| crystal | case | functional | remark | eQV_zz/h (⁵¹V) [MHz] |
|---|---|---|---|---|
| 4H-silicon carbide | pair made of a vanadium-for-silicon substitution and a fluorine interstitial defect, 4H polytype, charge -1, spin 1/2, on the hexagonal site of Si, about Cs symmetry, nucleus: V with 1 F at 1.89 Å and 4 C at 1.99 to 2.03 Å, part of the defect and with the most spin | PBEsol on HSE06 geometries | not checked against measurements; a mean over unlike nuclei or directions; the sign means little, as η is near 1 | -9.03 |